Computed values

Compound & Space group & Functional & Remark & net magnetization [Bohr magnetons per atom] \\
\hline
LiBaSrPt & F$\bar{4}$3m & r²SCAN & - & 0.00 \\
TlAlS2 & I4/mcm & r²SCAN & - & 0.00 \\
β-Li3N & P63/mmc & r²SCAN & - & 0.00 \\
ScInTe$_{2}$ & P$\bar{3}$m1 & r2SCAN+rVV10 & - & 0.00 \\
LiMgPtIn & F-43m & r2SCAN+rVV10 & - & 0.00 \\
Er3Pt2 & C2/m & r²SCAN & 4f moments left out & 0.06 \\
TmPt$_{3}$ & Pm$\bar{3}$m & r²SCAN & 4f moments left out & 0.00 \\
Mn5Si3-type Y$_{5}$Si$_{3}$ & - & GGA-PBE & - & 0.00 \\
Cs$_{2}$PbBr$_{6}$ & P2$_{1}$/c & r2SCAN+rVV10 & - & 0.00 \\
Ba$_{3}$MgS$_{3}$Cl$_{2}$ & Pnma & r2SCAN+rVV10 & - & 0.00 \\
Rb$_{2}$AgSbCl$_{6}$ & R$\bar{3}$ & r2SCAN+rVV10 & - & 0.00 \\
Ag2CrO4 & Pnma & r2SCAN+U & - & 0.00 \\
KLi$_{2}$As & P6$_{3}$/mmc & r²SCAN & - & 0.00 \\
LuOF (lutetium oxyfluoride) & R$\bar{3}$m & r2SCAN+D4 & - & 0.00 \\
Ba2NiP & Amm2 & r²SCAN & - & 0.00 \\
Pd$_{4}$S (tetrapalladium sulfide) & Cmcm & r²SCAN & - & 0.00 \\
CuAl$_{5}$Se$_{8}$ & F$\bar{4}$3m & r2SCAN+rVV10 & - & 0.00 \\
Na16W5Mo3O32 & P-43m & r²SCAN & - & 0.00 \\
La3O4I & P4/mmm & r2SCAN+rVV10 & - & 0.00 \\
UO2(SeO3) & P21/m & r2SCAN+rVV10 & - & 0.00 \\
Li3(SO4)F & P4/nmm & r²SCAN & - & 0.00 \\
Rh$_{2}$GaTe & P4/nmm & GGA-PBE & - & 0.00 \\
AlB2-type zirconium diboride & - & r²SCAN & - & 0.00 \\
Ba$_{2}$CaPd$_{2}$ & P4/mbm & r²SCAN & - & 0.00 \\
SrSnN$_{2}$ & R$\bar{3}$m & r²SCAN & - & 0.00 \\
Rb2B4N4S & P63/mmc & r²SCAN & - & 0.00 \\
PbSO4 & I41/a & GGA-PBEsol & - & 0.00 \\
ScGeTe & I4/mmm & r2SCAN+rVV10 & - & 0.00 \\
BiCuOSe (bismuth copper oxyselenide) & P4/nmm & r²SCAN & - & 0.00 \\
AcAlGe & Imma & r²SCAN & - & 0.00 \\
kalsilite (KAlSiO4) & P63 & r²SCAN & - & 0.00 \\
YZrRh2 & Pm-3m & r2SCAN+rVV10 & - & 0.00 \\